First-principles data

| Formula | Case | Functional | Remark | ΔBE(Ga 2p) relative to the Ga mean in the defect-free film [eV] |
|---|---|---|---|---|
| a-Ga2O3 | Ga atom (neighbours O at 1.82, 1.89, 1.90, 2.04 and 2.16 Å; nearest metal Ga at 3.03 Å; 2.69 Å from the defect) at interstitial H (charge +1; as a hydroxyl; nearest metals Ga at 2.4 Å, Ga at 2.5 Å, Ga at 2.7 Å, Ga at 3.1 Å and Ga at 3.3 Å) | LAK ΔSCF on r2SCAN geometries | not checked against measurements; a learned potential made the glass; includes a lasting rearrangement of the glass; without the cell's charged background, about 0.2 eV higher per unit of positive charge | -0.13 |
| a-InGaZnO4 | Ga atom (with a share of the trapped electrons; neighbours O at 1.85, 1.90 and 1.93 Å; nearest metal In at 2.91 Å; 3.12 Å from the defect) at an O vacancy holding one H (charge -1; as H on metal; the missing O was bonded to 2 In and 1 Ga; nearest metals In at 1.9 Å, In at 2.5 Å, Ga at 3.1 Å, Ga at 3.7 Å and Ga at 3.8 Å) | r2SCAN ΔSCF | not checked against measurements; a learned potential made the glass; it may ionize in a larger cell; metals trap two of the electrons, and in HSE06 such forms are almost never as stable as charge +1; without the cell's charged background, about 0.2 eV higher per unit of positive charge | -1.05 |